Calculated properties

At the r²SCAN level, an In atom (bonded to 4 O; to 5 O without the defect; 2.53 Å from the defect) at an O vacancy holding one H (charge +1; as H on metal; the missing O was bonded to 4 In; nearest metals In at 2.2 Å, In at 2.2 Å, In at 2.5 Å, In at 2.6 Å and Ga at 3.6 Å) in In-Ga-O in the amorphous phase (In:Ga at. ratio 2:1) (remark: such values missed their lab check, which had only other elements; a learned potential made the glass; the sign means little, as η is near 1) shows a quadrupole coupling C_Q of ¹¹⁵In of 263 MHz and a field-gradient asymmetry η of 0.98. According to r2SCAN+rVV10, the band of the O-H stretch of hydrogen-bonded OH bonded to Si (one mode per cell) at the reacting site after the step O-HfBr3* + NH3 → O-HfBr2(NH2)* + HBr (earlier: HfBr4 binds at O-H and loses Br as HBr) on alpha-cristobalite SiO2 (101) surface carrying 4.9 × 10¹⁴ single silanols/cm² (cell area 1.6 nm²) (remark: such values missed their lab check in r2SCAN+rVV10; the product may have lower forms; rough for a hydrogen-bonded group) has an anharmonic wavenumber (Morse estimate) of 2813 cm-1. At the r2SCAN ΔSCF on r2SCAN+rVV10 geometries level, a C atom (in C6H18N3Sn; bonded to 3 H and N; one of 6 alike) of the adsorbed product of the step O-H* + Sn(NMe2)4 → O-Sn(NMe2)3* + HNMe2 on monoclinic HfO2(-111) hydroxylated to 2.3 bridged and 2.3 terminal OH groups/nm² (0.76 nm⁻² coverage) (remark: its lab check passed, but had no case like this; the product may have lower forms) shows a core-level C 1s binding energy (from the vacuum level of the adsorbate-free surface, calibrated to one measured line) of 290.39 eV. At the r²SCAN level, Co diffusion by exchange with a vacancy in ruthenium monosilicide (space group Pm-3m, #221) (replacing ruthenium, with a ruthenium-site vacancy as its partner) shows a Bader charge of Co (at the transition state) of -0.40 e, a magnetic moment of Co (at the transition state) of 0.63 μB, a relaxation volume (at the transition state) of -1.0 Å³, a shortest Co-Si distance (at the transition state) of 2.39 Å and a shortest Co-Ru distance (at the transition state) of 2.79 Å. At the r²SCAN level, an O atom (neighbours In at 2.12 Å (which has 6 O), In at 2.14 Å (3 O), Zn at 2.15 Å (4 O), In at 2.20 Å (5 O); 2.47 Å from the defect) at an O vacancy with one H 3.6 Å away (charge 0; as H on metal; the missing O was bonded to 3 In; the metals nearest to the vacant site are In at 2.0 Å, In at 2.0 Å, In at 2.7 Å, In at 3.4 Å and In at 3.5 Å) in In-Zn-O in the amorphous phase (In:Zn at. ratio 2:1) (remark: a learned potential made the glass; it may ionize in a larger cell; this form is never the stable one in HSE06) shows a net s spin on the atom (in its PAW sphere) of 0.003 electrons and a net p spin on the atom (in its PAW sphere) of 0.036 electrons. According to HSE06 ΔSCF on r2SCAN+rVV10 geometries, a surface O atom (bonded to 3 La, and to Ti of the adsorbate; 1.0 Å below the adsorbate-free surface's top heavy atom) beside the adsorbed product of the step O-H* + TiCl4 → O-TiCl3* + HCl on hydroxylated h-La2O3(0001) with 10.0 OH nm⁻² (0.83 nm⁻² coverage) (remark: its lab check passed, but had no case like this; one of several forms of this termination; the surface is metastable, as it has a lower form; the substrate's O line converged slowly; the product may have lower forms; a little less sure, as it converged slowly) has a core-level O 1s binding-energy shift (relative to the substrate's own line) of 1.53 eV. According to HSE06 on r2SCAN geometries, an In atom (bonded to 5 O; to 6 O without the defect; 2.72 Å from the defect) at interstitial H (charge -1; as a hydroxyl; nearest metals Ga at 2.3 Å, In at 2.7 Å, In at 2.8 Å, In at 2.9 Å and In at 3.1 Å) in In-Ga-O in the amorphous phase (In:Ga at. ratio 3:1) (remark: such values missed their lab check, which had only other elements; a learned potential made the glass; metals trap two of the electrons, and in HSE06 such forms are almost never as stable as charge +1; includes a lasting rearrangement of the glass) has a quadrupole coupling C_Q of ¹¹⁵In of 240 MHz. At the ωB97M-V/SMD//B3LYP-D4 level, the aqueous cleavage of the Si-O bond of Si(CH3)2-O in the ring Si(CH3)2O(SiH2O) (a cluster model of a low-k organosilicate) by OH⁻ (3 additional explicit water molecules, 1 M etchant, direct pathway without adduct formation) (remark: this method missed its lab check) shows an electronic energy of the reactant complex relative to the separated reactants of -21.8 kJ/mol, an electronic energy of the transition state relative to the separated reactants (Si-O forms, Si-O breaks and H transfer) of -22.6 kJ/mol and an electronic energy of the product complex relative to the separated reactants of -169.9 kJ/mol. According to r²SCAN, an O atom (bonded to 1 Ga and 2 Zn; to 1 Ga and 3 Zn without the defect; 3.06 Å from the defect) at an O vacancy with one H 2.8 Å away (charge -1; as H on metal; the missing O was bonded to 1 Ga and 2 Zn; the metals nearest to the vacant site are Zn at 1.5 Å, Ga at 1.6 Å, Zn at 1.9 Å, Zn at 3.2 Å and Zn at 3.5 Å) in Ga-Zn-O in the amorphous phase (Ga:Zn at. ratio 1:5) (remark: such values missed their lab check; a learned potential made the glass; metals trap two of the electrons, and in HSE06 such forms are almost never as stable as charge +1) has a quadrupole coupling C_Q of ¹⁷O of 5.14 MHz and a field-gradient asymmetry η of 0.39. According to r2SCAN with HSE06 band edges, a Ca atom occupying a Ge lattice site (Ca_Ge) in rutile germanium dioxide (space group P42/mnm, #136) (Δμi = 0 for all elements, relative to the elemental phases) (remark: not checked against measurements) has a formation energy with Fermi level in mid gap of 1.72 eV and a most stable charge with Fermi level in mid gap of -2 e. At the rev-vdW-DF2 level, the reaction Ru(acac)2(CO)2(g) + AlCl3(g) + 7/2 H2(g) → RuAl(s) + CH3CCC(CH3)O(g) + CH3CHO(g) + CH3CCH(g) + 2 CO(g) + 3 HCl(g) + 2 H2O(g) (acac: acetylacetonate) (remark: this method missed its lab check, putting depositions too far uphill) shows an electronic reaction energy of 7.68 eV, a reaction free energy with each gas at 1 bar (200 °C) of 3.69 eV, a reaction free energy with each gas at 1 bar (300 °C) of 2.88 eV and a reaction free energy with each gas at 1 bar (400 °C) of 2.07 eV. At the PBEsol ΔSCF on HSE06 geometries level, a Si atom (bonded to 1 H at 1.63 Å, 3 Ge at 2.36 to 2.53 Å and 1 Si at 2.37 Å; bonded to the added H; 6.2 Å into the Si0.5Ge0.5 from the Si0.5Ge0.5/SiO2 interface at the channel's upper face) at interstitial H (charge -1; 7.2 Å into the Si0.5Ge0.5 from the Si0.5Ge0.5/SiO2 interface at the channel's upper face) in a stack of HfO2/SiO2 on Si0.5Ge0.5(001) strained to Si (remark: atoms' shifts narrowly missed their lab check; one small model of the interface; the alloy is an ordered stand-in; the frozen core made Si's shifts 12% too large in test molecules) shows a core-level Si 2p binding-energy shift (relative to the mean line inside the Si0.5Ge0.5 without the defect) of -0.36 eV, an initial-state part of the Si 2p shift (relative to the mean line inside the Si0.5Ge0.5 without the defect) of -0.41 eV and a final-state (screening) part of the Si 2p shift (relative to the mean line inside the Si0.5Ge0.5 without the defect) of 0.05 eV. According to r2SCAN+rVV10 with HSE06 band edges, an O atom occupying a Se lattice site (O_Se) in orthorhombic antimony selenide (4c site, 3 Sb neighbors, mean distance 2.76 Å, chemical potentials giving the lowest formation energy: Δμ(O) = -2.42 eV, Δμ(Se) = -0.48 eV (elemental references)) (remark: not checked against measurements) has a formation energy with Fermi level at valence band top (charge +2) of 1.21 eV. According to HISS, a SH-treated Si dangling bond (N3 back-bonded) near the Si3N4/GaN interface on the polar faces (a-Si3N4/GaN(000-1) N-face, interface 2, 5.1 Å into the a-Si3N4) (remark: one site in one model; shallow levels aren't counted; a lower structure may be missing; the passivant also bonds to other atoms; its rebonding leaves an atom further out short of a bond; its depth differs with its charge) has a stable charge with the Fermi level at the VBM of GaN of 2 e and a stable charge with the Fermi level at the CBM of GaN of 0.00 e. According to r²SCAN, As on Ga's site with added H near the interface of Al2O3 on cation-terminated In0.5Ga0.5As(001) (0.6 Å beneath interface 1 in In0.5Ga0.5As, upper cation-terminated (001) In0.5Ga0.5As–Al2O3 interface) (remark: one site in one model; the passivant doesn't stay bonded at the defect; includes a wider rearrangement of the stack; not checked against measurements) has a binding energy (positive if bound) relative to a free H atom (charge +1 before and after) of 2.70 eV, a binding energy (positive if bound) relative to a free H atom (Fermi level at the VBM of In0.5Ga0.5As) of 2.49 eV, a binding energy (positive if bound) relative to a free H atom (Fermi level at mid-gap of In0.5Ga0.5As) of 2.59 eV and a binding energy (positive if bound) relative to a free H atom (Fermi level at the CBM of In0.5Ga0.5As) of 2.50 eV. According to r²SCAN, an O atom (bonded to 4 In; 3.53 Å from the defect) at interstitial H (charge -1; as a hydroxyl; nearest metals Zn at 2.3 Å, Ga at 2.6 Å, In at 2.7 Å, In at 2.7 Å and In at 2.8 Å) in amorphous In-Ga-Zn oxide (In:Ga:Zn = 1:2:1) (remark: not checked against measurements; a learned potential made the glass; metals trap two of the electrons, and in HSE06 such forms are almost never as stable as charge +1; includes a lasting rearrangement of the glass; without the cell's charged background, about 0.2 eV higher per unit of positive charge; with the core hole its sign may differ) has an initial-state O 1s binding-energy shift (relative to its element's mean in the defect-free film) of 0.00 eV and an initial-state O 1s binding-energy shift (relative to the same atom without the defect) of -0.02 eV.